Calculated properties

Q: What does r2SCAN+D3(BJ) give for CBrN (P4/nmm) (pressurized to 0.5 GPa)?
A: The calculated energy band gap is 5.35 eV.

Q: What does TASK give for ordered Mg0.25Hg0.75S (P-43m)?
A: The calculated energy band gap is 1.60 eV.

Q: What does DD-r2SCANH give for K4NiPdS4 (C2/m) (-1.2% biaxial strain in the (001) plane)?
A: The calculated energy band gap is 2.69 eV.

Q: What does HSE06 hybrid DFT give for AgSrGe3 (I4mm)?
A: The calculated energy band gap is 0.00 eV.

Q: What does HSE06@PBE give for SnTl2Cl6 (Fm-3m) (biaxial ε_∥ = +1.5%, (001) plane)?
A: The calculated energy band gap is 3.43 eV.

Task: estimate the r2SCAN meta-GGA result for TaTi3C2Si2 (Pmm2).
Answer: calculated energy band gap 0.00 eV

Task: estimate the HSE06 hybrid DFT result for ordered Sc4Al0.5In0.5BiN2 (Imm2).
Answer: calculated energy band gap 0.00 eV

Task: estimate the MS0 result for Al7P2As3N2 (R3m) (remark: doubtful: the gap is so narrow that the bands may be crossed or inverted).
Answer: calculated energy band gap 0.05 eV

Q: What does DFT-LDA give for Co8W (I4/mmm)?
A: The calculated energy band gap is 0.00 eV.

When unstrained VO2 (phase not stated) is measured, the band gap is 0.6 eV (approximate value).
Task: estimate the PBEsol+DMFT result for tetragonal rutile VO2 (+1.2% shear, axes [110] and [001]).
Answer: calculated energy band gap 0.00 eV

Q: What does MS1 give for ZrPt3TeSe7 (P3m1) (+3% uniaxial strain parallel to [11-20])?
A: The calculated energy band gap is 0.00 eV.

Task: estimate the HSE06 hybrid DFT result for Zn5Cd2Te7 (R3m).
Answer: calculated energy band gap 1.79 eV

Q: What does r2SCAN meta-GGA give for LuY3C3 (Cc)?
A: The calculated energy band gap is 0.77 eV.

Task: estimate the r2SCAN meta-GGA result for Sn2AlAu4Ag (Pmm2) (at the lattice parameters of AgAu4InSn2) (remark: doubtful: it relaxed to a cell whose proportions differ from the given one's by over 8%).
Answer: calculated energy band gap 0.00 eV

Q: What does r2SCAN-L give for KrF3 (P21/c)?
A: The calculated energy band gap is 2.85 eV.

Task: estimate the OFR2 result for IrMo3Ta4 (Pmmm) (biaxial ε_∥ = +2.4%, (001) plane).
Answer: calculated energy band gap 0.00 eV